First-principles data

Formula & Symmetry & System & Method & Remark & Result \\
\hline
first transition state in the aqueous oxidation of the Si-Si bond of Si(OH)3-SiH3 (a cluster model of silicon) by H2O2 & - & 2 further explicit waters, etchant at 1 mol/L, multistep oxidation; at this point: Si-O forms and 2 H transfers & ωB97M-V/SMD//B3LYP-D4 & - & Wiberg bond order between the central Si and the leaving Si 0.83; partial charge on the central Si from IAO population analysis 1.52 e; intrinsic atomic orbital (IAO) charge of the departing silicon 0.26 e; Wiberg bond index of the forming Si–O bond 0.46 \\
the reaction Rh(cod)(Cp)* → Rh(cyclo[CH2CH2CHCHCH2CHCHCH])(Cp)* + H* on Rh(111) precovered with 5.1 O per nm² & - & 1.57 nm² cell, cod: 1,5-cyclooctadiene & RPBE//rev-vdW-DF2 & any barrier to entering the layer is left out & energy of the activated complex relative to the reactant in the gas phase 0.77 eV \\
gaseous Si(OH)(OEt)2 & - & name: diethoxo(hydroxo)silicon & B2GP-PLYP-D3(BJ)//ωB97X-D3(BJ) & not checked against measurements & IP_vert 7.55 eV; AIE 5.98 eV; EA (vertical) 0.40 eV; EA_adiab 1.33 eV; vertical detachment energy of the anion 2.34 eV \\
gas-phase reaction Zr(MeCp)(NMe2)3 → Zr(MeCp)(NMe2)2 + NMe2 & - & - & PBE0-D3(BJ) & - & reactant Zr-N distance to the leaving group 2.069 Å; total bond order to the leaving ligand (Wiberg-Mayer analysis) 0.89; k$_{rel}$ (relaxed force constant) of the bond undergoing dissociation 252 N/m; net Bader charge on the leaving group in the reactant -0.61 e; electronic dissociation energy to unrelaxed fragments 370 kJ/mol \\
single gas-phase pair of neutral Fe and Cu atoms & - & lowest electronic state found, head-on collision, by centre-of-mass energy & scalar-relativistic r²SCAN & not checked against measurements & minimum interatomic separation R$_{min}$ in a collision at 1000 eV 0.525 Å; minimum interatomic separation R$_{min}$ in a collision at 3000 eV 0.3736 Å \\
gaseous V(NEtMe) & - & name: (ethylmethylamido)vanadium & binary-encounter-Bethe (BEB) theory on Hartree-Fock orbitals with an ωB97M-V threshold & not checked against measurements; Hartree-Fock's electronic state may differ from DFT's & maximum total EI cross section 14.7 Å²; incident electron energy at maximum ionization cross section 71 eV \\
encounter complex for gas-phase conversion of Ta(CH$_{3}$)$_{3}$Cl$_{2}$ and AlH$_{3}$ into TaH(CH$_{3}$)$_{2}$Cl$_{2}$ and AlH$_{2}$(CH$_{3}$) by ligand exchange & - & singlet & ωB97M-V//ωB97X-D3(BJ) & not checked against measurements & ΔH_298 with respect to the isolated reactants -87.5 kJ/mol \\
amorphous mixed oxide of indium, gallium and zinc in the atomic proportions 4:2:3 & - & Zn atom (bonded to 4 O; 3.09 Å from the defect) at an O vacancy (charge +2; the missing O was bonded to 2 In and 1 Zn; nearest metals Zn at 2.0 Å, In at 2.4 Å, In at 2.6 Å, In at 3.1 Å and Zn at 3.1 Å) & r²SCAN & such values missed their lab check; a learned potential made the glass & ⁶⁷Zn NMR quadrupolar coupling parameter C_Q 31.3 MHz; EFG asymmetry parameter η 0.60 \\
gas-phase dissociative ionization e⁻ + MoCp2Br2 → MoCpBr2 + Cp⁺ + 2 e⁻ & - & - & PBE0-D3(BJ)//ωB97X-D3(BJ) & not checked against measurements & 0 K thermochemical threshold energy 10.80 eV \\
4H-SiC(0001):H (1 H per top Si) & - & etch step (*C)2SiF2 + HF(g) + H2O(g) → (*C)SiF3 + *CH + H2O(g) (HF breaking the Si-C back bond, with H2O as the proton's relay; once the site has reacted with 1 HF), 0.98 nm² cell & RPBE//r²SCAN+rVV10 & not checked against measurements; on the hexagonally stacked one of this polytype's two terraces & combined adsorption energy E$_{ads}$ of both molecules in the pre-reaction complex (negative if favourable) -0.33 eV \\
antiparallel 2L SnS$_{2}$ at the AbC AcB → AbC BaC sliding midpoint & - & at +4% biaxial strain, sites lettered from the bottom, anions in capitals & optB86b-vdW & not checked against measurements; sensitive to the choice of valence shells & stacking energy ΔE$_{stack}$ relative to the AbC AcB registry 25.68 meV per unit cell; interlayer separation measured between the facing planes of atoms 2.998 Å \\
In$_{3}$AlAs$_{4}$ & #215 & F in an interstitial position, an ordered alloy & r²SCAN+rVV10 with HSE06 band edges & a lower state may be missing; spin-orbit coupling matters here, and is left out; a charge may not be stable & (1-/1+) charge transition level above the VBM 0.08 eV; (1-/1+) charge transition level below the CBM 0.96 eV \\
Si(100)-(2×1) with every dimer capped by one OH and one H, the OH groups aligned on one side of the row & - & surface O atom (bonded to 2 Si; 1.4 Å below the adsorbate-free surface's top heavy atom) beside reacted H2O2 (split into 2 × OH (on Si)), coverage 0.85 per nm² & r²SCAN ΔSCF on r²SCAN+rVV10 geometries & other products may be lower & O 1s binding energy (referenced to the vacuum level of the adsorbate-free surface, calibrated to one measured line) 535.76 eV \\
HfF4(100) & - & reaction Hf(hfac)4* → Hf vacancy + Hf(hfac)4(g) at a top Hf atom (originally bonded to 6 F), 1.52 nm² cell & RPBE//r²SCAN+rVV10 & not checked against measurements; a state may be metastable; crowded by its periodic images & energy to desorb the etch product -2.24 eV \\
As substituting for Si at the coincidence interface of B20 CoSi(001) with Ta-terminated WC-type TaN(0001) & - & one solute atom per 1.54 nm², matched at 8:21 surface cells, rotated by 0°, TaN strained by -0.5% and -1.5% & r²SCAN & this method missed its lab check; an idealized interface, with no sites tried inside the TaN; the host has moments that may be an artifact; the interface was relaxed in a higher electronic state; the conductor would break within itself first & change in ideal work of separation per segregant atom, Rice-Wang thermodynamic model, segregant on the TaN fracture surface (negative if embrittling) -1.26 eV; change in work of separation per unit area, solute on the TaN fracture surface -0.13 J/m2 \\
CO/a-SiO$_{2}$ (4.1 F nm⁻²) & - & coverage 0.69 per nm², intact & RPBE-D3//r²SCAN+rVV10 & not checked against measurements; one small patch, and a learned potential made the glass; the surface is metastable, as it has a lower form & E$_{ads}$ (negative for stable adsorption) -0.18 eV \\
a 5-atom Ni cluster on W(110) & - & lowest heaped or upright form & r²SCAN+rVV10 & - & minimum Ni–Ni distance within the cluster 2.28 Å; minimum distance to surface W atoms 2.38 Å; q$_{B}$(cluster) -1.38 e; sum of the Hirshfeld spin moments of the cluster atoms 1.2 μ_B; cluster adhesion energy referenced to the unrelaxed gas-phase cluster in its supported shape (positive means bound) 13.44 eV \\
ZnO (wurtzite), Mg content 50% of all cation sites, adjacent basal planes filled in turn by Mg & - & stress-free, Zn24Mg24O48 cell & r²SCAN & not checked against measurements & longitudinal sound velocity v$_{33}$^D 7.09 km/s \\
the reaction CO* → C* + O* on Co/Si-terminated CoSi(100) & - & - & optB88-vdW//rev-vdW-DF2 & the same calculation in rev-vdW-DF2 missed its lab check & E$_{TS}$ − E$_{IS}$, with the adsorbed reactant as initial state 2.79 eV; energy of the activated complex relative to the reactant in the gas phase 0.74 eV \\
beta-silicon nitride & - & Si-site Sc, charge -1 & r²SCAN & - & Sc displacement from the ideal lattice site 0.14 Å \\
amorphous Al2O3 with 7.2 OH per nm² & - & reaction [C4H10O3Si]H* + MoO2Cl2 → [C4H10O3Si]MoO2Cl* + HCl at a full inhibitor layer of butyltrihydroxysilane (bound by Si(nBu)(OH)3 + OH* → SiC4H11O3* + H2O; 3.6 per nm²), less one molecule per cell,, 1.11 nm² cell, gas at 10 Pa & transition-state theory on r²SCAN+rVV10 & not checked against measurements; an unconfirmed saddle; one patch of a glass that a learned potential made; the reference layer relaxed to a lower form; the slab has a lower form; with estimated vibrations & log10 of the first-order pre-exponential factor for reaction of the adsorbed species in s⁻¹ at 400 °C 13.2; log10(k/s⁻¹) from the adsorbed state at 400 °C 6.1 \\
zinc-blende GaP & F-43m & vacancy on P's site, charge +3 & r²SCAN & a lower structure may have been missed; this charge state may not be the stable one & distance of the 4 nearest-neighbour Ga atoms from the vacant lattice site 2.89 Å \\
aqueous cleavage of the Si-O bond of Si-OH at a corner of the cube Si8O12, whose other corners bear H (a cluster model of SiO2) by HF & - & 3 further explicit waters, etchant at 1 mol/L, associative path & LC-ωPBE-D3(BJ)/SMD//B3LYP-D4 & this method missed its lab check; in ωB97M-V/SMD it lies below a neighboring minimum, so is no barrier from that side & Gibbs free energy difference ΔG at 25 °C of transition state 1 (Si-F formation accompanied by H transfer) with respect to the sum of the isolated reactants 29.3 kJ/mol \\
gaseous Cu(NHMe) & - & name: (methylamido)copper & binary-encounter-Bethe (BEB) theory on Hartree-Fock orbitals with an ωB97M-V threshold & not checked against measurements; Hartree-Fock's electronic state may differ from DFT's & total ionization cross section at an incident electron energy of 8 eV 0.0859 Å²; total ionization cross section at an incident electron energy of 10 eV 0.471 Å²; total ionization cross section at an incident electron energy of 12 eV 0.954 Å²; total ionization cross section at an incident electron energy of 15 eV 1.74 Å²; total ionization cross section at an incident electron energy of 20 eV 3.36 Å²; total ionization cross section at an incident electron energy of 30 eV 5.66 Å² \\
bare Ru(0001) & - & surface Ru atom (bonded to 9 Ru, and to Zn of the adsorbate; level with the adsorbate-free surface's top heavy atom; one of 3 alike) beside the adsorbed product of the step ZnEt2 → ZnEt* + Et*, coverage 0.99 per nm² & r²SCAN ΔSCF on r²SCAN+rVV10 geometries & its lab check passed, but had no case like this; the product may have lower forms & E$_{B}$(Ru 3d5/2) (E$_{F}$ = 0, calibrated to one experimental line) 279.62 eV; Ru 3d5/2 chemical shift referenced to the substrate's own Ru 3d5/2 line -0.38 eV; initial-state Ru 3d5/2 chemical shift referenced to the substrate signal -0.32 eV; final-state contribution to the Ru 3d5/2 core-level shift relative to the substrate peak -0.06 eV \\
GaEt3 adsorbed on bare amorphous InGaZnO4 & - & coverage 0.86 per nm², intact & r²SCAN+rVV10 & partly dissociated, with a bond stretched by over 18%; one small patch, and a learned potential made the glass; at best metastable, as a reacted form is lower in r2SCAN+rVV10 & Q$_{Bader}$(adsorbate), net 0.23 e; vacuum level shift ΔE$_{vac}$ due to adsorption -0.76 eV \\
SiBr$_{3}$(ads) → SiBr$_{2}$(ads) + Br(ads) on C54-TiSi$_{2}$(131) (Si/Ti termination, a < b < c) & - & - & optB88-vdW//rev-vdW-DF2 & the same calculation in rev-vdW-DF2 missed its lab check; a reactant or product has no intact minimum; further bonds break past the saddle & E$_{TS}$ − E$_{IS}$, with the adsorbed reactant as initial state 0.04 eV \\
reaction Ru(acac)2(CO)* → Ru(acac)2* + CO* on Ru/Si-terminated CsCl-type RuSi(110) & - & acac: acetylacetonate & optB88-vdW//rev-vdW-DF2 & this method puts whole depositions too far uphill & surface reaction energy ΔE, each adsorbate in its own cell -0.16 eV \\
non-polar orthorhombic HfO$_{2}$ (space group Pbcn) doped with 6.25 cat.% Bi and charge-balanced by oxygen vacancies on 1.56% of oxygen sites & - & stress-free, one quasi-random Hf30Bi2O63 cell & r²SCAN+rVV10 & - & mean net Bader charge of Bi 1.99 e; mean net Bader charge of Hf 2.73 e; mean net Bader charge of O -1.36 e \\
CF$_{3}$* on Ir(111) & - & - & optB88-vdW//rev-vdW-DF2 & the same calculation in rev-vdW-DF2 missed its lab check & formation energy w.r.t. HF(g) + CH$_{4}$(g) + H$_{2}$(g) 1.85 eV \\
α-NbPd$_{3}$ & - & - & RPBE + Boltzmann transport & the same calculation in r2SCAN missed its lab check & phonon-limited electrical resistivity along a at 295 K 12.3 micro-ohm cm; phonon-limited electrical resistivity along c at 295 K 22.7 micro-ohm cm; phonon-limited electrical resistivity at 295 K, averaged over directions 14.6 micro-ohm cm \\
Ti2CN & I41/amd & Mo migration by the vacancy mechanism, an ordered alloy, on Ti's site, paired with a vacancy of Ti & optB86b-vdW on r²SCAN geometries & the same calculation in r2SCAN missed its lab check & activation energy of diffusion at a fixed vacancy concentration 4.30 eV \\